First-principles data

| compound | case | functional | remark | activation barrier from the separately adsorbed reactants [eV] |
|---|---|---|---|---|
| reaction RuCp2* + O* → Ru(Cp)* + cyclo[CH(O)CHCHCHCH]* on Ru(10-15) | - | optB88-vdW//rev-vdW-DF2 | the same calculation in rev-vdW-DF2 missed its lab check; only an estimate, as no saddle converged | 2.08 |
| reaction MoO2(acac)2* + O* → MoO2(CH3C(O)CHC(CH2)O)(acac)* + OH* on Mo(111) | acac: acetylacetonate | optB88-vdW//rev-vdW-DF2 | the same calculation in rev-vdW-DF2 missed its lab check | 0.75 |